DFT results

VTaS₅ (space group No. 6) by PET-OMAD-S (machine-learned potential) → wavenumber of the lowest-lying optical phonon at the Brillouin zone centre (negative if imaginary) -37.07 1/cm
GaInMg₃O₆ (space group No. 160) by MACE-MPA-0 (machine-learned potential) → wavenumber of the lowest-lying optical phonon at the Brillouin zone centre (negative if imaginary) 58.56 1/cm
AgCdN (space group P-6m2) by SevenNet-l3i5 (machine-learned potential) → wavenumber of the lowest-lying optical phonon at the Brillouin zone centre (negative if imaginary) 83.11 1/cm
NbTaCN (space group No. 156) by PET-MAD-S 1.6 (machine-learned potential) → wavenumber of the lowest-lying optical phonon at the Brillouin zone centre (negative if imaginary) 121.4 1/cm
ordered Al₀.₂₅Ga₀.₇₅N (space group No. 156) by PET-OMAD-S (machine-learned potential) → wavenumber of the lowest-lying optical phonon at the Brillouin zone centre (negative if imaginary) 102.8 1/cm
ordered Sn₀.₁₂₅Si₀.₈₇₅ (space group No. 215), ε_[110] = +1.5%, uniaxial by GFN1-xTB (tight binding) → wavenumber of the lowest-lying optical phonon at the Brillouin zone centre (negative if imaginary) 70.10 1/cm
SnSi₂Ge₃ (space group No. 44), ε_[001] = +0.5%, uniaxial by SevenNet-0 (machine-learned potential) → wavenumber of the lowest-lying optical phonon at the Brillouin zone centre (negative if imaginary) 67.03 1/cm
ordered In₀.₅Al₀.₅Sb (space group No. 122), (001) biaxial strain, ε = +2% by PET-MAD-S 1.6+D3(BJ) (machine-learned potential) → wavenumber of the lowest-lying optical phonon at the Brillouin zone centre (negative if imaginary) 46.69 1/cm
ordered Sn₀.₂₅Si₀.₂₅Ge₀.₅ (space group No. 115) by PET-MAD-S 1.6 (machine-learned potential) → wavenumber of the lowest-lying optical phonon at the Brillouin zone centre (negative if imaginary) 48.97 1/cm
SnSb₂Te₄, nanosheet, in-plane εxx = εyy = +0.8% by PET-OMat-S (machine-learned potential) → wavenumber of the lowest-lying optical phonon at the Brillouin zone centre (negative if imaginary) 29.77 1/cm
ordered In₀.₅Ga₀.₅Sb (space group No. 156) by GGA-PBE → wavenumber of the lowest-lying optical phonon at the Brillouin zone centre (negative if imaginary) 33.27 1/cm
NiMo₃Ti₂ (space group No. 8) by MACE-MPA-0 (machine-learned potential) → wavenumber of the lowest-lying optical phonon at the Brillouin zone centre (negative if imaginary) -54.08 1/cm
B2NP (space group R3m), -0.8% biaxial strain in the (0001) plane by DFT-LDA → wavenumber of the lowest-lying optical phonon at the Brillouin zone centre (negative if imaginary) 294.4 1/cm
Mo₃ZrN₄ (space group No. 164) by SevenNet-0 (machine-learned potential) → wavenumber of the lowest-lying optical phonon at the Brillouin zone centre (negative if imaginary) 73.71 1/cm
Ti₃HfC₃N (space group No. 160) by PET-OMat-S (machine-learned potential) → wavenumber of the lowest-lying optical phonon at the Brillouin zone centre (negative if imaginary) 113.3 1/cm
cubic perovskite NbKO₃, (001) biaxial strain, ε = +1.5% by PET-OMAD-S (machine-learned potential) → wavenumber of the lowest-lying optical phonon at the Brillouin zone centre (negative if imaginary) -247.6 1/cm
Bi₂ScSbTe₆ (space group No. 160) by PET-MAD-S 1.6+D3(BJ) (machine-learned potential) → wavenumber of the lowest-lying optical phonon at the Brillouin zone centre (negative if imaginary) 17.95 1/cm
InGaAl2O6 (space group Cm) by MACE-MPA-0 (machine-learned potential) → wavenumber of the lowest-lying optical phonon at the Brillouin zone centre (negative if imaginary) 78.84 1/cm
FeLaSi (space group No. 129), ε_[001] = -4.5%, uniaxial by r²SCAN → wavenumber of the lowest-lying optical phonon at the Brillouin zone centre (negative if imaginary) 98.40 1/cm
LaH₂ (space group No. 225), fixed LuH₂ cell by rev-vdW-DF2 → wavenumber of the lowest-lying optical phonon at the Brillouin zone centre (negative if imaginary) 1230 1/cm
TiTaBa₂O₆ (space group No. 225) by GGA-PBEsol → wavenumber of the lowest-lying optical phonon at the Brillouin zone centre (negative if imaginary) 126.4 1/cm
InBP₂ (space group No. 115) by PET-OMat-S (machine-learned potential) → wavenumber of the lowest-lying optical phonon at the Brillouin zone centre (negative if imaginary) 112.5 1/cm
ScGaN2 (space group P3m1), on the lattice of InGaN2 by SevenNet-0 (machine-learned potential) → wavenumber of the lowest-lying optical phonon at the Brillouin zone centre (negative if imaginary) 132.1 1/cm
InAlPAs (space group Pmm2), +3% shear strain between [100] and [001] by GGA-PBEsol → wavenumber of the lowest-lying optical phonon at the Brillouin zone centre (negative if imaginary) 76.51 1/cm
Sb₂Te₃ (space group No. 166), under an applied pressure of 6 GPa by PBE+D3(BJ) → wavenumber of the lowest-lying optical phonon at the Brillouin zone centre (negative if imaginary) 64.64 1/cm
In₄TeSSe₂, nanosheet by MACE-MPA-0 (machine-learned potential) → wavenumber of the lowest-lying optical phonon at the Brillouin zone centre (negative if imaginary) 37.98 1/cm
Ta3Mo (space group P4/mmm) by EAM (force field) → wavenumber of the lowest-lying optical phonon at the Brillouin zone centre (negative if imaginary) 86.67 1/cm
ordered Ge₀.₂₅Si₀.₇₅ (space group No. 10), ε_[100] = +1%, uniaxial by GFN1-xTB (tight binding) → wavenumber of the lowest-lying optical phonon at the Brillouin zone centre (negative if imaginary) 68.65 1/cm
HfPtS4 (space group P2/m), +2.4% biaxial strain in the (100) plane, other dimensions held by PBE+D3(BJ) → wavenumber of the lowest-lying optical phonon at the Brillouin zone centre (negative if imaginary) -75.25 1/cm
LiSbSe2 (space group R-3m) by SevenNet-0 (machine-learned potential) → wavenumber of the lowest-lying optical phonon at the Brillouin zone centre (negative if imaginary) -33.41 1/cm
half-Heusler SnInLi by GGA-PBEsol → wavenumber of the lowest-lying optical phonon at the Brillouin zone centre (negative if imaginary) 157.0 1/cm
cubic SrTiO3 (space group Pm-3m), at 8 GPa by GGA-PBEsol → wavenumber of the lowest-lying optical phonon at the Brillouin zone centre (negative if imaginary) 92.60 1/cm, ⟨ε∞⟩ 6.240, directionally averaged long-wavelength refractive index 2.498, Δn (ne − no) 0.000 [measured: SrTiO3 (Pm-3m) at ambient pressure: electronic permittivity 6.1 (refractive index squared); SrTiO3 (cubic, Pm-3m) at ambient pressure: refractive index 2.41 (298 K); SrTiO3 (phase not stated) at ambient pressure: size of the birefringence 0.001 (single crystal, 99% 18O-substituted, ferroelectric, approximate low-temperature maximum, zero field, rotating analyzer)]